Computed values

According to HSE06, D022 VPd3 (I4/mmm) has a density of states N(E) averaged over approximately EF ± 0.4 eV of 0.481 states/eV per atom, a spin polarisation in the vicinity of the Fermi level of 23.88 % and a max. atomic spin moment ms of 1.516 μB.

At the SG4 level, a neutral Mg vacancy (next to 2 Bi and 10 Mg) in Mg8Bi (I4/mmm) (72-atom cell) (remark: doubtful) shows a density of states N(E) averaged over approximately EF ± 0.4 eV of 0.404 states/eV per atom.

At the HISS level, MoTaC2 (No. 164) shows a density of states N(E) averaged over approximately EF ± 0.4 eV of 0.448 states/eV per atom.

At the HSE03 level, the point defect P_Se (site 9 of 10) in Sn2Ti2TaSe10 (No. 156) (sublattice concentration 1/30) shows a density of states N(E) averaged over approximately EF ± 0.4 eV of 0.257 states/eV per atom.

According to SCAN+rVV10, the neutral point defect v_Cu (next to 10 Cu and 2 Rh) in Cu5Rh (No. 155) (24 atoms per supercell) has a density of states N(E) averaged over approximately EF ± 0.4 eV of 0.519 states/eV per atom.

According to r2SCAN, the neutral point defect v_In in In2ZnIr (No. 194) (32 atoms per supercell) has a density of states N(E) averaged over approximately EF ± 0.4 eV of 0.301 states/eV per atom.

At the rev-vdW-DF2 level, a neutral Ta vacancy (4-fold site) in TaMoS3Te (Pm) (24-atom cell) shows a density of states N(E) averaged over approximately EF ± 0.4 eV of 0.245 states/eV per atom.

At the HSE06 level, the point defect As_Ge in GaCoGe (No. 62) (dopant: As, 25%) shows a density of states N(E) averaged over approximately EF ± 0.4 eV of 0.400 states/eV per atom.

According to HSE06, the neutral point defect Sc_Pd (site 2 of 2) in Pd6HfSc (No. 194) (32 atoms per supercell) has a density of states N(E) averaged over approximately EF ± 0.4 eV of 0.231 states/eV per atom.

According to r2SCAN, IrRh2Zn (I-4m2) has a density of states N(E) averaged over approximately EF ± 0.4 eV of 0.739 states/eV per atom.

According to r2SCAN, bcc Fe (Im-3m) has a density of states N(E) averaged over approximately EF ± 0.4 eV of 0.763 states/eV per atom, a spin polarisation in the vicinity of the Fermi level of -63.34 % and a max. atomic spin moment ms of 2.793 μB. Measurements on it find an ordered moment of 2.2 μB (for Fe, polarized neutron diffraction).

At the r2SCAN level, Lu substituting for Sc in ScZrSnC (P-3m1) (1 in 8) shows a density of states N(E) averaged over approximately EF ± 0.4 eV of 0.368 states/eV per atom.

At the r2SCAN level, a neutral Ag-on-Ir antisite in IrCo3Ag3Cu (P-4m2) (32-atom cell) shows a density of states N(E) averaged over approximately EF ± 0.4 eV of 0.632 states/eV per atom, a spin polarisation in the vicinity of the Fermi level of -59.67 %, a net spin magnetisation per cell of 25.98 μB and a max. atomic spin moment ms of 2.076 μB.

At the rSCAN level, ordered ScPt2Si0.5Ge0.5 (No. 38) shows a density of states N(E) averaged over approximately EF ± 0.4 eV of 0.285 states/eV per atom.

At the PBEsol level, In4CoFe3Ti8 (No. 1) shows a density of states N(E) averaged over approximately EF ± 0.4 eV of 0.859 states/eV per atom and a mixing enthalpy with respect to C2/m Ti2CoIn and C2/m Ti2FeIn of 1.334 meV/atom.

At the PBEsol level, Mo3Sb7 (Im-3m) shows a density of states N(E) averaged over approximately EF ± 0.4 eV of 0.839 states/eV per atom.

At the BEEF-vdW level, Ga2CuAu4 (No. 55) shows a density of states N(E) averaged over approximately EF ± 0.4 eV of 0.297 states/eV per atom.

At the r2SCAN level, the neutral point defect v_Te (site 4 of 4) in In5ZnTe8 (No. 5) (28 atoms per supercell) shows a density of states N(E) averaged over approximately EF ± 0.4 eV of 0.070 states/eV per atom.

At the r2SCAN+SOC level, the point defect Pb_Ga in GaRu5Ti4 (No. 123) (sublattice concentration 1/4) shows a density of states N(E) averaged over approximately EF ± 0.4 eV of 0.240 states/eV per atom.

According to PBEsol, the neutral point defect N_C in Ti4Si2CN (No. 164) (32 atoms per supercell) has a density of states N(E) averaged over approximately EF ± 0.4 eV of 0.407 states/eV per atom.

According to r2SCAN, a neutral As vacancy (site 2 of 2) in In4PAs3 (R-3m) (32-atom cell) (remark: doubtful) has a density of states N(E) averaged over approximately EF ± 0.4 eV of 0.352 states/eV per atom.

At the LDA level, the neutral point defect v_Fe in FeMnBr4 (No. 166) (24 atoms per supercell) shows a density of states N(E) averaged over approximately EF ± 0.4 eV of 0.598 states/eV per atom, a spin polarisation in the vicinity of the Fermi level of -12.09 %, a net spin magnetisation per cell of 33.81 μB and a max. atomic spin moment ms of 4.742 μB.

At the HSE12s level, the point defect La_Sr (next to 4 In and 3 Sn) in SnInSr2 (No. 11) (sublattice concentration 1/16) shows a density of states N(E) averaged over approximately EF ± 0.4 eV of 0.432 states/eV per atom.

According to r2SCAN+SOC, Sc5Sb3S (No. 162) has a density of states N(E) averaged over approximately EF ± 0.4 eV of 0.681 states/eV per atom.

At the TM level, the point defect P_In in silver indium selenide (No. 166) (sublattice concentration 1/7) shows a density of states N(E) averaged over approximately EF ± 0.4 eV of 0.157 states/eV per atom.

According to r2SCAN+rVV10, Co8NbTa2Ti (No. 25) has a density of states N(E) averaged over approximately EF ± 0.4 eV of 1.073 states/eV per atom, a spin polarisation in the vicinity of the Fermi level of 1.13 % and a max. atomic spin moment ms of 1.561 μB.

According to r2SCAN, Y substituting for Nb in rock-salt NbC (Fm-3m) (1 in 27) has a density of states N(E) averaged over approximately EF ± 0.4 eV of 0.353 states/eV per atom.

According to PBEsol, the point defect Sb_Se (site 1 of 2) in InScSe2 (No. 160) (sublattice concentration 1/26) has a density of states N(E) averaged over approximately EF ± 0.4 eV of 0.119 states/eV per atom.

According to HSE06, the neutral point defect W_Se (site 1 of 7) in W3TaSSe7 (No. 8) (24 atoms per supercell) has a density of states N(E) averaged over approximately EF ± 0.4 eV of 0.328 states/eV per atom.

At the PBEsol level, the point defect C_N (next to 6 V) in VNbN2 (No. 187) (sublattice concentration 1/24) shows a density of states N(E) averaged over approximately EF ± 0.4 eV of 0.370 states/eV per atom.

According to r2SCAN, MnRuRhSi (F-43m) has a density of states N(E) averaged over approximately EF ± 0.4 eV of 0.450 states/eV per atom, a spin polarisation in the vicinity of the Fermi level of 90.05 % and a max. atomic spin moment ms of 3.588 μB.

According to AM05, Mo2Nb2CN3 (No. 156) has a density of states N(E) averaged over approximately EF ± 0.4 eV of 0.418 states/eV per atom.